Computed values

With DFT (r2SCAN), we obtain for RbAlSbH (R3m) a ΔH_f of -0.46 eV atom⁻¹. Calculations on Nb2TaV2Al (C2/m) with PET-MAD-S 1.6 (machine-learned potential) yield a ΔH_f of -0.08 eV atom⁻¹. Calculations on Mg4In2N (I4_1/amd) with hybrid DFT (HSE06) (remark: doubtful: it includes the strain energy of another functional's geometry) yield a ΔH_f of -0.33 eV atom⁻¹. With hybrid DFT (HSE06), we obtain for SrAgBi (P63mc) (remark: doubtful: it includes the strain energy of another functional's geometry) a ΔH_f of -0.70 eV atom⁻¹. Calculations on Ta2MoMnRu2 (I4mm) with DFT (r2SCAN) yield a ΔH_f of -0.10 eV atom⁻¹. Calculations on TaTiCoRu5 (Pm) with SevenNet-0 (machine-learned potential) yield a ΔH_f of -0.23 eV atom⁻¹. Calculations on SnPb5S3Te3 (Cm) with DFT (LDA) (remark: doubtful: it includes the strain energy of another functional's geometry) yield a ΔH_f of -0.40 eV atom⁻¹. With DFT (r2SCAN), we obtain for IrPt4Ni5 (P4/mmm) a ΔH_f of -0.09 eV atom⁻¹. With DFT-PBEsol, we obtain for CsLi2Sb (Pmmn) a ΔH_f of -0.59 eV atom⁻¹. Calculations on Pd2Ni2AgIn5 (P3m1) with r2SCAN+rVV10 yield a ΔH_f of -0.29 eV atom⁻¹. Calculations on WSSe (Pmma) with r2SCAN+D3(BJ) yield a ΔH_f of -0.81 eV atom⁻¹. Calculations on Mg2Cd2S3Se (Pmmm) with DFT (LDA) (remark: doubtful: it includes the strain energy of another functional's geometry) yield a ΔH_f of -1.01 eV atom⁻¹.